Computed values

* amorphous InGaZnO4, 24 Ga atoms, defect-free, quenched sample 7: DFT (r2SCAN) (remark: not checked against measurements; a learned potential made the glass) average initial-state Ga 1s binding energy shift of the 15 atoms coordinated by 4 O, relative to the average over all Ga atoms -0.02 eV, average initial-state Ga 1s binding energy shift of the 8 atoms coordinated by 5 O, relative to the average over all Ga atoms 0.04 eV
* MoO(HCl)N adsorbed on Mo/N-terminated β-Mo2N(001): RPBE//rev-vdW-DF2 (remark: the same calculation in rev-vdW-DF2 missed its lab check; some starts fell apart, so it may be short-lived) E_form (ref. Mo(s), HCl(g), NH₃(g), H₂O(g), H₂(g)) 0.24 eV
* amorphous indium gallium zinc oxide with an atomic ratio of In:Ga:Zn = 1:1:2, In atom (bonded to 5 O at 2.05 to 2.19 Å), quenched, defect-free, sample ID 3: r2SCAN with semicore states (remark: such values missed their lab check, which had only other elements; a learned potential made the glass) QCC C_Q for In-115 287 MHz
* single-atom vacancy on body-centred cubic Mo(110), bulk-truncated surface: PBEsol + transition-state theory with r2SCAN vibrations (remark: the same calculation in r2SCAN missed its lab check on pure metals' adatoms) log₁₀(D_∥ / cm² s⁻¹) of the defect at 300 °C, parallel to [001] -12.7, log10 [δ_sD_s (cm³/s)] parallel to [001], 100 °C -47.0, log10 [δ_sD_s (cm³/s)] parallel to [001], 300 °C -33.6, log10 [δ_sD_s (cm³/s)] parallel to [001], 400 °C -29.9
* HF adsorbed at 4.1 nm⁻² on hydroxylated bixbyite Y₂O₃(111) bearing 3.1 bridge-bonded OH per nm², simulation cell with a 1.94 nm² cross-section parallel to the surface: r2SCAN+rVV10 (remark: from a provisional projection) bond-averaged H-O ICOHP for added H atoms with O coordination number 1 -9.36 eV, mean H-O bond order (ICOBI) for added H bonded to 1 O 0.82
* IrO2 (space group P42/mnm), Al migration by the interstitial mechanism: DFT (r2SCAN) Bader charge on Al at the saddle point 2.57 e, μ(Al) at the transition state 0.0 Bohr magnetons, relaxation volume at the saddle point 11.3 Å3, closest Al-O contact in the saddle-point configuration 1.77 Å
* HF adsorbed on α-cristobalite SiO2(101) with 4.9 NH2 per nm², coverage 0.61 per nm², intact: ωB97M-V//r2SCAN+rVV10 (remark: not checked against measurements; the surface is metastable, as it has a lower form) ΔE_ads (negative means binding) -0.61 eV
* Zr₅Sb₃As (space group P6₃/mcm), r2SCAN-optimized geometry: DFT (r2SCAN) Fermi velocity averaged over the Fermi surface 3.85 ×10⁵ m/s
* AlSb, Fe(Al) defect: DD-RSH-CAM r_min(Fe–Sb), charge state q = 0 2.69 Å, displacement of Fe from the lattice site in charge state 0 0.05 Å, r_min(Fe–Sb), charge state q = -1 2.69 Å, displacement of Fe from the lattice site in charge state -1 0.04 Å
* (0001)-oriented β-Si₃N₄ with surface concentrations of 6.0 × 10¹⁴ NH₂/cm² and 6.0 × 10¹⁴ NH/cm², surface N atom (bonded to 2 H, and to O of the adsorbate; accepting an H bond from N; 0.6 Å above the adsorbate-free surface's top heavy atom) beside reacted atomic O (turned into H2NO (with NH2 from the slab, on Si)), coverage 0.67 × 10¹⁴ cm⁻²: r2SCAN ΔSCF on r2SCAN+rVV10 geometries (remark: its lab check passed, but had no case like this; other products may be lower) N 1s CLS in the initial-state approximation, relative to the substrate peak 3.14 eV
* SnCl₃ + CH₃Cl abstraction channel of the gas-phase SnCl₄ + CH₃ reaction: ωB97X-D3(BJ) S(TS) − S(separated reactants) at 298 K and 1 bar on the doublet spin surface -114.3 J/(mol K), ΔE_ZPE (doublet TS minus separated reactants) 10.8 kJ mol⁻¹
* electron-impact dissociative attachment of SiCl₂(OSiH₃) gas forming SiCl(OSiH₃) and Cl⁻: r2SCAN-D4//ωB97X-D3(BJ) (remark: not checked against measurements) 0 K thermochemical limit for the reaction -0.48 eV
* amorphous indium gallium zinc oxide with an atomic ratio of In:Ga:Zn = 1:3:2, Zn atom (bonded to 4 O; 3.97 Å from the defect) at an O vacancy holding two H (charge +2; as one H on metal and a hydroxyl; the missing O was bonded to 1 Ga and 3 Zn; nearest metals Ga at 1.7 Å, Zn at 2.1 Å, Zn at 2.2 Å, Zn at 2.7 Å and Ga at 3.0 Å): DFT (r2SCAN) (remark: such values missed their lab check; a learned potential made the glass; includes a lasting rearrangement of the glass) ⁶⁷Zn NMR quadrupolar coupling parameter C_Q -27.1 MHz, quadrupolar asymmetry 0.46
* rutile TiO2 with 1 Al for Ti and 1 Ta for Ti in 8 formula units, lowest arrangement found, (001) film at -2% biaxial strain, space group Cm: r2SCAN+rVV10 (remark: not checked against measurements) Al effective coordination number 6, largest Al displacement magnitude u_max from ideal positions 0.01 Å, average bond length at the Ta sites 1.965 Å, minimum first-shell bond length R_min of Ta 1.946 Å, Ta effective coordination number 6, largest Ta displacement magnitude u_max from ideal positions 0.01 Å
* two-atom system of uncharged Xe and W in free space, lowest state found, referenced to the free atoms: scalar-relativistic MP2 (remark: not checked against measurements; lacks spin-orbit coupling, which matters here) pair potential V(r) at r = 1.2 Å 139.8 eV, pair potential V(r) at r = 1.3 Å 94.67 eV, pair potential V(r) at r = 1.4 Å 64.07 eV, pair potential V(r) at r = 1.5 Å 43.61 eV, pair potential V(r) at r = 1.6 Å 29.32 eV, pair potential V(r) at r = 1.8 Å 13.15 eV
* wurtzite Al0.67Sc0.33N with Si on 6.25% of the cation sites and compensating vacancies on 2.08% of the cation sites, stress-free, one quasi-random Al28Sc16Si3N48 cell: r2SCAN+rVV10 (remark: this method missed its lab check) ordinary component of the high-frequency dielectric tensor, E ⊥ c 4.99, electronic contribution-only relative permittivity ε_∞,33, 3 ∥ c 5.21
* interstitial C near the interface of SiO2 on the polar faces of 4H-SiC, 0.9 Å into the amorphous SiO2 from interface 2, the C face, (000-1), of 4H-SiC against SiO2, bonded to 2 O + 1 Si at charge +1, bonded to 2 O + 2 Si at charge -2: TASK (remark: one site in one model; one charge is only metastable; includes a wider rearrangement of the stack; the defect moves or rebonds away from this site; its depth differs with its charge; the same calculation in HSE06 missed its lab check) ε(0/-1) − E_VBM, 4H-SiC 3.01 eV
* Si, Sb(Si)–Zn(Si) pair, charge 0, spin 1/2, about Cs symmetry, nucleus: Si with 3 Si at 2.33 to 2.36 Å and 1 Zn at 2.40 Å, with the most spin, mean of 2 alike: DD-PBE0 on HSE06 geometries (remark: probably depends on the cell's size) Voronoi spin population of the atom 0.134 electrons
* monoclinic ZrO₂, Co(Zr) defect, total spin moment of 4 μB in the -1 charge state and 3 μB in the -2 charge state: HISS (remark: the host also self-traps holes; from an extrapolated curve; such barriers missed their lab check, and real ones can be far lower) classical activation energy for hole capture at charge -2, from the CC diagram 0.43 eV
* two-atom system of uncharged Al and S in free space, b = 0 trajectory on the lowest electronic state found, as a function of relative translational energy: scalar-relativistic r2SCAN (remark: not checked against measurements) classical turning point at 1000 eV 0.4034 Å, classical turning point at 3000 eV 0.2437 Å
* O dangling bond backed by one Al near the amorphous Al₂O₃/monolayer MoS₂ interface, distance from interface 2 into the amorphous Al₂O₃: 0.3 Å: r2SCAN+rVV10 (remark: one site in one model; a nearby site is lower; a lower state of another sort isn't counted; includes a wider rearrangement of the stack; not converged with the cell's size; the same calculation in HSE06 missed its lab check) thermodynamic charge transition level ε(+1/-1) relative to the valence band maximum of monolayer MoS₂ 1.18 eV
* gaseous NbFCl2, name: dichlorofluoroniobium: PBE0-D3(BJ)//ωB97X-D3(BJ) (remark: the singlet is spin-contaminated, so the true gap may differ much) electronic energy difference (singlet minus triplet) 0.24 eV
* amorphous HfO2 with 6.7 OH per nm², reaction O-H* + Hf(MeCp)2Me2 → O-Hf(MeCp)Me2* + MeCpH (Hf(MeCp)2Me2 = dimethylbis(methylcyclopentadienyl)hafnium) at a full inhibitor layer of aniline (bound by aniline + OH* → C6H6N* + H2O; 4.2 per nm²), less one molecule per cell,, 1.19 nm² cell, gas at 10 Pa: transition-state theory on r2SCAN+rVV10 (remark: not checked against measurements; a surface atom is drawn up, over an unknown barrier; an unconfirmed saddle; one patch of a glass that a learned potential made; with estimated vibrations) log10 of the net rate per site in s⁻¹ at 150 °C, ignoring competing reactions -29.7, log10 of the net rate per site in s⁻¹ at 250 °C, ignoring competing reactions -24.5, log10 of the net rate per site in s⁻¹ at 350 °C, ignoring competing reactions -21.0
* gaseous AsEt3, name: triethylarsine: ωB97M-V without VV10//ωB97X-D3(BJ) dipole moment 1.02 D